Y4O (Pm-3m), Hf substituting for Y (12-fold site), 1 in 32 / r2SCAN / lattice constant a: 4.949 Å / mean distance from the doped site to its 12 nearest neighbours: 3.431 Å / change in volume per atom: -1.012 %
SnNbS2Se2 (No. 164) / r²SCAN+D3(BJ) / density of states within about 0.4 eV of the Fermi level: 0.301 states/eV per atom